When vanadium at the Ir position in L12 NbIr3 (1 in 24) is calculated with HSE06, the density of states within about 0.4 eV of the Fermi level is 0.265 states/eV per atom.

When a neutral Se vacancy (VSe) (site 2 of 7) in MgZn6Se7 in R3m (42-atom cell) is calculated with r2SCAN, the mean outward shift of the defect site's first shell of neighbours is -0.098 Å and the largest shift of a host atom is 0.881 Å.

We ran PBEsol on the (001) surface of InHBr in C2/m (8.9 Å film) and found that its ionization potential is 5.31 eV.

When Co3Sn4 in R-3m is calculated with r2SCAN, the lattice constant a is 4.038 Å, the lattice constant c is 26.57 Å, the density is 8.651 g/cm³, the mean distance to the nearest neighbour is 2.541 Å and the shortest distance between two atoms is 2.473 Å.

We ran r2SCAN on a neutral Ga vacancy (VGa) (site 7 of 8) in ordered GaP0.25As0.375Sb0.375 in P3m1 (48-atom cell, from the pure elements) and found that its formation energy is 3.82 eV.

We ran MACE-MPA-0 (machine-learned potential) on La4SnPbO10 in P2/m and found that its bulk modulus is 132 GPa.

We ran HSEsol on a neutral F vacancy (VF) (site 3 of 4) in TlInTiF6 in Cm (36-atom cell) and found that its calculated widest gap near the Fermi level is 2.366 eV, its calculated gap between filled and empty levels is 0.743 eV, its net spin moment of the cell is 1 μB and its largest spin moment on one atom is 0.710 μB.

When Al at the Zn position (AlZn) (next to 10 Zn) in MgHfZn11 in P-1 (1 in 22) is calculated with optB88-vdW, the density of states within about 0.4 eV of the Fermi level is 0.232 states/eV per atom.

When Ti4AuN3 in P63/mmc is calculated with HSE06, the density of states within about 0.4 eV of the Fermi level is 0.305 states/eV per atom.

We ran HSE06 on Sb at the Pb position (SbPb) (site 3 of 4) in ordered PbSe0.25Te0.75 in Pm (1 in 16) and found that its substitution energy is 1.38 eV.

We ran HSE06 on Ti3WAl2C2(11-20) surface in P3m1 (4.5 Å film) and found that its density of states within about 0.2 eV of the Fermi level is 0.510 states/eV per atom.

We ran r2SCAN on neutral W on the Mo site (WMo) in ordered ZrW0.5Mo0.5C2 in P2/m (32-atom cell) and found that its mean outward shift of the defect site's first shell of neighbours is -0.021 Å and its largest shift of a host atom is 0.036 Å.

We ran rev-vdW-DF2 on ordered SnS0.5Se1.5 in P2/m and found that its formation energy is -0.38 eV per atom.

We ran r2SCAN+SOC on Ti3Ge(100) surface in Cmcm (9.0 Å film) and found that its density of states within about 0.2 eV of the Fermi level is 1.096 states/eV per atom.

We ran r2SCAN on neutral Si on the Ni site (SiNi) in Hf2NiSi3 in Fmmm (36-atom cell) and found that its mean outward shift of the defect site's first shell of neighbours is 0.118 Å and its largest shift of a host atom is 0.120 Å.

When Cd at the In position (CdIn) in rock salt indium nitride (1 in 16) is calculated with r2SCAN, the lattice constant a is 4.660 Å, the mean distance from the doped site to its 6 nearest neighbours is 2.401 Å and the change in volume per atom is 0.332 %.